DFT results

## La₃CoGa₃Sn₂ (space group P6̄2m, hexagonal), (101̄0) slab, 12.8 Å film
PET-OMat-S (machine-learned potential) results
γ_surf: 0.60 J m-2

## AgCuAl₂S₄ (space group I4̄2m, tetragonal), In substitutional on Al, 1 in 8
HSE06 results
remark: doubtful: it includes the strain energy of another functional's geometry
energy of substitution: 1.34 eV

## Ba₂ScPd₄Sb₃ (space group P4̄m2, tetragonal), Bi substitutional on Sb (5-fold site), 16.7% Bi
r²SCAN+SOC results
electronic density of states near the Fermi level (within about 0.4 eV): 0.536 states/eV per atom

## Mg3Pd4Al2 (space group P-3m1), (10-11) surface, 10.3 Å film
PBEsol results
γ_surf: 1.64 J m-2

## Y₁₀Ga₃Bi₃ (space group P6̄2m, hexagonal), Zr substitutional on Y (next to 3 Bi, 2 Ga and 10 Y), 1 in 20
r²SCAN results
electronic density of states near the Fermi level (within about 0.4 eV): 0.631 states/eV per atom

## CsHgFCl₂ (space group P2₁/m, monoclinic), O substitutional on F, 1 in 6
HSE06 results
remark: doubtful
calculated largest Eg near the Fermi energy: 2.799 eV

## Au6CuInSn8 (space group P-3m1), Al substituting for Sn (site 2 of 4), 1 in 24
r²SCAN+SOC results
remark: doubtful: it includes the strain energy of another functional's geometry
energy of substitution: -0.21 eV

## NiAl₂O₄ (space group I4₁/amd, tetragonal), Pd substitutional on Al, 1 in 8
vdW-DF-C09 results
remark: doubtful: it includes the strain energy of another functional's geometry
energy of substitution: 6.80 eV

## geikielite (MgTiO₃) (space group R3̄, rhombohedral), Rh substitutional on Ti, 1 in 8
MS1 results
net spin magnetic moment per cell: 1 μ_B
largest local magnetic moment (spin contribution): 0.673 μ_B

## Mg₄IrPtSi₂ (space group P6̄m2, hexagonal), (112̄0) slab, 10.5 Å film
r²SCAN results
electron work function: 4.33 eV

## Pd7Cu2 (space group C2/m)
HSE06 results
calculated energy band gap: 0.00 eV

## Mg₄Sc₆HfZr (space group I4/mmm, tetragonal)
HSE06 results
enthalpy of formation: -0.04 eV per atom